Computed values

| compound | symmetry | system | theory | remark | result |
|---|---|---|---|---|---|
| monoclinic Al4ZrBaGe4 | P2/m, no. 10 | - | GGA-PBE | - | minimum first-shell coordination distance d_min of Ba 3.133 Å; distance from Ba to its farthest first-shell neighbor 3.675 Å |
| monoclinic BaBiO3 | C2/m | +3.38% shear strain between [100] and [010] | r²SCAN | doubtful | minimum first-shell coordination distance d_min of Ba 2.709 Å |